DFT results

r2SCAN meta-GGA predicts that Y2ScCu4Ge4 (Immm) has a reflectance (450 nm) of 47 %, a reflectance (550 nm) of 46 %, a reflectance (633 nm) of 50 % and a reflectance (650 nm) of 51 %.
r2SCAN meta-GGA predicts that InBa (Cmcm, No. 63) has an interband ε2 (0.5 eV) of 20, an interband ε2 (0.75 eV) of 21, an interband ε2 (1 eV) of 29, an interband ε2 (1.25 eV) of 34, an interband ε2 (1.5 eV) of 23 and an interband ε2 (2 eV) of 20.
r2SCAN meta-GGA gives CuPt5Mg2B2 (P4/mbm, No. 127) a resistivity times mean free path along worst axis of 46.9 ×10⁻¹⁶ Ω m².
r2SCAN meta-GGA predicts that AgPtLa2 (P2_1/m, No. 11) has a formation energy of -0.79 eV per atom.